First-principles data

(2×2) fcc-hollow O adlayer (0.25 ML) on Ir(111) with a further 3.9 F per nm² adsorbed, reaction 1/2 F2(g) → F(surface), 1.02 nm² supercell; r2SCAN+rVV10 (remark: this method missed its lab check); mean energy change of the reaction on going from zero to this coverage: -2.71 eV
clean Ag(100) surface after uptake of 18.1 O atoms/nm², reaction 1/2 O2(g) → O(surface), 1.33 nm² supercell; RPBE//r2SCAN+rVV10 (remark: r2SCAN+rVV10 missed its lab check; a rebuilt layer, which a real surface needn't reach; the slab may be too thin); mean energy change of the reaction on going from zero to this coverage: -0.03 eV; mean ΔE_rxn from 12.0 nm⁻² up to this coverage: 0.01 eV
initially bare Si0.5Ge0.5(100)-p(2×2) with buckled dimers after adsorption of 6.5 HF per nm², reaction HF(g) → HF(surface, split or whole), 1.23 nm² supercell; HSE06//r2SCAN+rVV10 (remark: r2SCAN+rVV10 missed its lab check on metals; a rebuilt layer, which a real surface needn't reach; one random arrangement of the alloy); mean energy change of the reaction on going from zero to this coverage: -2.00 eV; mean ΔE_rxn from 4.9 nm⁻² up to this coverage: -1.38 eV
H-terminated Ge(100)-(2×1) (one H on each dimer atom) after adsorption of 3.1 O per nm², reaction H2O(g) → O(surface) + H2(g), 1.28 nm² supercell; HSE06//r2SCAN+rVV10 (remark: r2SCAN+rVV10 missed its lab check on metals; a rebuilt layer, which a real surface needn't reach); mean energy change of the reaction on going from zero to this coverage: 0.05 eV
initially bare β-Si3N4(10-10), after adsorbing 3.0 H per nm², reaction 1/2 H2(g) → H(surface), 1.32 nm² cell; r2SCAN+rVV10 (remark: not checked against measurements; a rebuilt layer, which a real surface needn't reach); mean energy change of the reaction on going from zero to this coverage: -1.68 eV; mean ΔE_rxn from 1.5 nm⁻² up to this coverage: -1.73 eV
reconstructed SrO-terminated tetragonal SrTiO3(001) after hydroxylation, with bridging OH on two Sr and lattice OH, in which 5.0 OH per nm² have been replaced by Cl, reaction OH(surface) + 1/2 Cl2(g) → Cl(surface) + 1/2 O2(g) + 1/2 H2(g), 1.21 nm² supercell; HSE06//r2SCAN+rVV10 (remark: not checked against measurements; a rebuilt layer, which a real surface needn't reach); mean energy change of the reaction on going from zero to this coverage: 0.82 eV
fluorinated MgO(111) holding 13.1 bridging F and 1.1 adsorbed HF, both per nm², reaction HF(g) → HF(surface, split or whole), 0.92 nm² supercell; r2SCAN+rVV10 (remark: not checked against measurements); mean energy change of the reaction on going from zero to this coverage: -0.16 eV
clean Au(111) surface after uptake of 10.3 F atoms/nm², reaction 1/2 F2(g) → F(surface), 0.87 nm² supercell; RPBE//r2SCAN+rVV10 (remark: r2SCAN+rVV10 missed its lab check; a rebuilt layer, which a real surface needn't reach); mean energy change of the reaction on going from zero to this coverage: -1.33 eV; mean ΔE_rxn from 6.9 nm⁻² up to this coverage: -1.25 eV